Simulation summary

According to HSE06 on r2SCAN+rVV10 geometries, a slab model of the orthorhombic Pca21 ZrO2 (001) surface (free-standing, 6 cation layers) (polar axis c, each side gains 1 H2O for every 27 Å² cell, face names follow the film's polarization when cut) (remark: the same calculation in r2SCAN+rVV10 missed its lab check; the film left that phase as it relaxed, and what it became depends on the search; rough, as the bare film leaves this phase) has a ΔE per adsorbed H2O with respect to the clean film (negative when adsorption is favored) of -1.711 eV.